Relaxed structures from a DFT study of O on C's site next to Sc on Si's site in SiC (P63mc); 4H polytype

They can include metastable forms, forms that only their symmetry keeps from distorting, and reference structures, such as a clean host or a free molecule. Many lattices were held, and may come from another functional. Learned potentials proposed many of the starting structures, and made any amorphous part.

A supercell with the defect (47 C, 1 O, 1 Sc and 47 Si atoms, charge -1), relaxed in r2SCAN:
96
Lattice="9.2337 5.3311 0 -9.2337 5.3311 0 0 5.3311 10.0772" pbc="T T T"
Si 1.573 2.682 0
Si -6.138 5.332 0.003
Si -3.062 5.317 0.002
Si 0.011 5.348 0.006
Si 1.537 8.018 0.002
Si -1.437 2.776 0.124
Si -9.087 5.362 0.124
C 1.549 2.669 1.89
C -6.148 5.335 1.892
C -3.073 5.333 1.892
C 0.009 5.34 1.899
C 3.088 5.334 1.874
C 6.19 5.353 1.946
C -4.609 8.003 1.876
C -1.533 7.999 1.89
C 1.547 8 1.892
C 4.62 7.993 1.882
C -1.524 2.72 1.972
C 0.058 10.647 1.97
Si -4.618 4.433 2.506
Si 1.556 4.448 2.518
Si 4.661 4.469 2.49
Si -6.14 7.115 2.52
Si -3.077 7.117 2.514
Si 0.005 7.117 2.522
Si 3.086 7.101 2.512
Si 6.165 7.097 2.528
Si -1.543 9.788 2.527
Si 0.02 1.785 2.559
Si -1.533 4.476 2.564
Si 1.572 9.759 2.563
C 1.54 4.436 4.405
C -1.542 4.455 4.436
C -6.156 7.106 4.416
C -3.083 7.106 4.405
C 0.004 7.109 4.411
C 3.071 7.096 4.406
C 6.157 7.119 4.431
C -4.622 9.774 4.403
C -1.529 9.77 4.422
C 1.545 9.76 4.438
C 4.593 9.756 4.376
C 0.009 12.437 4.437
Si -3.114 5.318 5.013
Si 0.001 5.339 5.041
Si 3.077 5.322 5.032
Si -7.693 7.999 5.05
Si -4.615 8.007 5.027
Si -1.538 7.994 5.036
Si 1.539 7.985 5.047
Si 4.606 7.99 5.026
Si 7.697 8.002 5.043
Si -3.077 10.66 5.032
Si -0.001 10.652 5.048
Si 3.075 10.655 5.033
C 6.043 10.601 6.847
C 0.002 5.329 6.905
C -4.619 8.006 6.91
C -1.543 7.992 6.902
C 1.527 7.986 6.935
C 4.583 7.968 6.905
C -6.171 10.652 6.921
C -3.084 10.651 6.934
C -0.013 10.652 6.932
C 3.041 10.652 6.908
C -1.532 13.322 6.921
C 1.529 13.329 6.941
Si -1.638 6.159 7.436
Si 6.127 8.829 7.529
Si 4.555 11.561 7.528
Si 1.524 6.21 7.555
Si -6.16 8.885 7.559
Si -3.064 8.861 7.557
Si -0.017 8.872 7.556
Si 3.069 8.881 7.55
Si -4.631 11.533 7.554
Si -1.545 11.546 7.561
Si 1.518 11.55 7.559
Si -0.016 14.244 7.563
C 6.158 8.697 9.366
C 3.09 8.894 9.443
C 4.457 11.647 9.363
C 1.582 6.239 9.456
C -3.029 8.824 9.47
C -6.165 8.913 9.456
C 0.04 8.914 9.459
C -4.617 11.514 9.452
C -1.52 11.527 9.458
C 1.509 11.574 9.456
C -0.032 14.29 9.473
Sc 6.338 10.767 9.745
O -1.094 6.476 10.04
Si 3.076 10.685 10.057
Si -4.601 13.313 10.057
Si -1.553 13.311 10.072
Si 4.597 13.32 10.069

A supercell with the defect (47 C, 1 O, 1 Sc and 47 Si atoms, charge -1), relaxed in HSE06:
96
Lattice="9.2337 5.3311 0 -9.2337 5.3311 0 0 5.3311 10.0772" pbc="T T T"
Si 1.573 2.683 0
Si -6.138 5.333 0.002
Si -3.061 5.317 0
Si 0.011 5.348 0.005
Si 1.537 8.019 0.001
Si -1.437 2.778 0.125
Si -9.086 5.363 0.126
C 1.548 2.668 1.89
C -6.149 5.335 1.892
C -3.073 5.334 1.892
C 0.009 5.34 1.899
C 3.088 5.333 1.874
C -4.61 8.004 1.876
C -1.533 7.999 1.889
C 1.547 8 1.892
C 4.62 7.993 1.882
C -1.524 2.72 1.974
C 6.189 5.352 1.953
C 0.058 10.646 1.973
Si -4.618 4.433 2.503
Si 1.555 4.448 2.517
Si 4.659 4.468 2.493
Si -6.141 7.116 2.52
Si -3.077 7.118 2.512
Si 0.006 7.117 2.521
Si 3.086 7.1 2.511
Si 6.164 7.099 2.532
Si -1.542 9.786 2.531
Si 0.02 1.785 2.558
Si -1.532 4.477 2.564
Si 1.573 9.759 2.564
C 1.539 4.436 4.405
C -1.542 4.456 4.436
C -6.156 7.106 4.416
C -3.083 7.106 4.403
C 0.004 7.109 4.41
C 3.071 7.096 4.405
C 6.157 7.119 4.433
C -4.622 9.774 4.404
C -1.528 9.769 4.423
C 1.545 9.759 4.438
C 4.592 9.755 4.373
C 0.009 12.437 4.437
Si -3.115 5.318 5.007
Si 0.001 5.338 5.04
Si 3.076 5.322 5.032
Si -7.693 7.999 5.05
Si -4.615 8.007 5.027
Si -1.538 7.992 5.036
Si 1.539 7.985 5.047
Si 4.606 7.99 5.026
Si 7.698 8.003 5.043
Si -3.077 10.66 5.031
Si -0.001 10.652 5.048
Si 3.075 10.655 5.032
C 6.041 10.599 6.838
C 0.001 5.33 6.904
C -4.619 8.006 6.91
C -1.543 7.99 6.901
C 1.528 7.986 6.935
C 4.583 7.968 6.905
C -6.172 10.652 6.922
C -3.084 10.65 6.934
C -0.013 10.652 6.933
C 3.041 10.652 6.908
C -1.532 13.323 6.921
C 1.528 13.329 6.942
Si -1.643 6.156 7.44
Si 6.128 8.832 7.526
Si 4.558 11.56 7.526
Si 1.523 6.21 7.554
Si -6.16 8.884 7.559
Si -3.063 8.86 7.556
Si -0.017 8.872 7.555
Si 3.07 8.881 7.55
Si -4.63 11.533 7.553
Si -1.546 11.547 7.56
Si 1.518 11.549 7.559
Si -0.016 14.245 7.563
C 6.158 8.701 9.366
C 3.09 8.894 9.443
C 4.461 11.646 9.363
C 1.581 6.24 9.455
C -3.029 8.824 9.469
C -6.166 8.914 9.455
C 0.041 8.914 9.458
C -4.617 11.515 9.452
C -1.519 11.527 9.457
C 1.509 11.574 9.456
C -0.031 14.29 9.473
Sc 6.343 10.77 9.762
O -1.097 6.475 10.05
Si 3.076 10.686 10.055
Si -4.601 13.313 10.055
Si -1.552 13.309 10.069
Si 4.596 13.321 10.067

A supercell with the defect (47 C, 1 O, 1 Sc and 47 Si atoms, charge -1), relaxed in PBEsol:
96
Lattice="9.2337 5.3311 0 -9.2337 5.3311 0 0 5.3311 10.0772" pbc="T T T"
Si 1.573 2.682 0.002
Si -6.139 5.333 0.005
Si -3.062 5.318 0.002
Si 0.011 5.347 0.009
Si -1.549 7.976 0
Si 1.537 8.016 0.002
Si -1.443 2.781 0.118
Si -9.087 5.356 0.118
C 1.547 2.668 1.891
C -6.15 5.336 1.894
C -3.074 5.333 1.894
C 0.008 5.338 1.901
C 3.087 5.333 1.876
C 6.188 5.352 1.923
C -4.611 8.002 1.878
C -1.533 7.997 1.893
C 1.546 8 1.893
C 4.619 7.995 1.885
C -1.525 2.715 1.968
C 0.053 10.649 1.966
Si -4.619 4.434 2.509
Si 1.555 4.447 2.52
Si 4.659 4.468 2.486
Si -6.142 7.115 2.523
Si -3.077 7.116 2.516
Si 0.006 7.116 2.525
Si 3.085 7.101 2.513
Si 6.163 7.095 2.522
Si -1.545 9.787 2.522
Si 0.019 1.784 2.556
Si -1.534 4.475 2.565
Si 1.572 9.759 2.563
C 1.54 4.435 4.406
C -1.542 4.454 4.44
C -6.156 7.106 4.418
C -3.083 7.106 4.408
C 0.005 7.11 4.413
C 3.072 7.097 4.407
C 6.158 7.117 4.427
C -4.621 9.775 4.399
C -1.53 9.771 4.418
C 1.545 9.76 4.439
C 4.595 9.757 4.38
C 0.009 12.436 4.436
Si -3.11 5.321 5.02
Si 0.001 5.34 5.043
Si 3.077 5.322 5.031
Si -4.615 8.008 5.027
Si -1.538 7.992 5.037
Si 1.54 7.985 5.05
Si 4.608 7.991 5.026
Si 7.697 8.001 5.042
Si -3.078 10.661 5.03
Si -0.002 10.652 5.046
Si 3.077 10.656 5.035
Si -7.693 7.999 5.051
C 0.006 5.33 6.91
C -4.617 8.008 6.911
C -1.541 7.994 6.907
C 1.53 7.987 6.938
C 4.585 7.969 6.906
C 6.047 10.604 6.863
C -6.17 10.652 6.921
C -3.084 10.652 6.933
C -0.014 10.653 6.932
C 3.042 10.652 6.911
C -1.532 13.322 6.922
C 1.528 13.329 6.943
Si -1.626 6.164 7.414
Si 6.129 8.829 7.533
Si 4.555 11.563 7.532
Si 1.529 6.211 7.556
Si -6.159 8.885 7.561
Si -3.064 8.865 7.559
Si -0.014 8.876 7.558
Si 3.072 8.883 7.553
Si -4.63 11.534 7.554
Si -1.546 11.546 7.562
Si 1.518 11.549 7.56
Si -0.015 14.242 7.566
C 6.16 8.696 9.373
C 3.092 8.894 9.445
C 4.458 11.65 9.369
C 1.582 6.24 9.455
C -3.032 8.827 9.469
C -6.166 8.913 9.457
C 0.043 8.914 9.459
C -4.618 11.515 9.453
C -1.519 11.526 9.459
C 1.509 11.572 9.457
C -0.031 14.286 9.474
Sc 6.328 10.761 9.73
O -1.11 6.467 9.999
Si 3.075 10.683 10.06
Si -4.604 13.311 10.06
Si 4.597 13.324 10.074

A supercell with the defect (47 C, 1 O, 1 Sc and 47 Si atoms, charge -1), relaxed in RPBE:
96
Lattice="9.2337 5.3311 0 -9.2337 5.3311 0 0 5.3311 10.0772" pbc="T T T"
Si 1.575 2.683 0.001
Si -6.137 5.333 0.005
Si -3.061 5.318 0.001
Si 0.012 5.349 0.009
Si 1.537 8.018 0.001
Si -1.44 2.787 0.119
Si -9.081 5.356 0.119
C 1.548 2.668 1.891
C -6.15 5.336 1.894
C -3.073 5.333 1.893
C 0.009 5.339 1.901
C 3.087 5.333 1.876
C 6.188 5.351 1.933
C -4.61 8.003 1.878
C -1.533 7.998 1.892
C 1.546 8 1.892
C 4.62 7.994 1.884
C -1.525 2.716 1.97
C 0.053 10.648 1.968
Si -4.618 4.434 2.507
Si 1.555 4.447 2.52
Si 4.659 4.468 2.489
Si -6.141 7.116 2.523
Si -3.077 7.117 2.516
Si 0.006 7.117 2.525
Si 3.085 7.101 2.513
Si 6.163 7.096 2.525
Si -1.545 9.786 2.526
Si 0.019 1.784 2.557
Si -1.533 4.476 2.565
Si 1.572 9.759 2.563
C 1.538 4.435 4.407
C -1.542 4.454 4.439
C -6.156 7.106 4.417
C -3.083 7.106 4.407
C 0.005 7.11 4.413
C 3.071 7.096 4.406
C 6.157 7.118 4.428
C -4.622 9.775 4.4
C -1.53 9.768 4.421
C 1.544 9.76 4.439
C 4.594 9.756 4.377
C 0.008 12.436 4.436
Si -3.112 5.32 5.016
Si 0 5.34 5.045
Si 3.076 5.322 5.031
Si -4.616 8.008 5.027
Si -1.538 7.99 5.04
Si 1.54 7.985 5.049
Si 4.607 7.99 5.025
Si 7.697 8.001 5.042
Si -3.078 10.66 5.03
Si -0.002 10.651 5.047
Si 3.076 10.655 5.033
Si -7.694 7.999 5.051
C 0.003 5.331 6.911
C -4.618 8.007 6.91
C -1.541 7.991 6.91
C 1.529 7.987 6.938
C 4.583 7.968 6.905
C 6.041 10.6 6.854
C -6.171 10.652 6.921
C -3.084 10.65 6.933
C -0.014 10.652 6.932
C 3.041 10.652 6.909
C -1.531 13.322 6.921
C 1.528 13.329 6.943
Si -1.635 6.157 7.423
Si 6.129 8.828 7.531
Si 4.554 11.563 7.53
Si 1.528 6.211 7.556
Si -6.16 8.885 7.56
Si -3.064 8.863 7.559
Si -0.015 8.875 7.558
Si 3.072 8.883 7.552
Si -4.63 11.533 7.554
Si -1.546 11.546 7.562
Si 1.518 11.549 7.56
Si -0.017 14.243 7.566
C 6.16 8.694 9.37
C 3.093 8.895 9.445
C 4.456 11.651 9.366
C 1.587 6.241 9.454
C -3.031 8.827 9.469
C -6.165 8.914 9.457
C 0.046 8.918 9.458
C -4.616 11.515 9.452
C -1.519 11.526 9.458
C 1.51 11.574 9.456
C -0.031 14.287 9.474
Sc 6.328 10.761 9.738
O -1.097 6.475 9.992
Si 3.074 10.685 10.059
Si -4.603 13.311 10.059
Si -1.549 13.308 10.075
Si 4.597 13.325 10.072
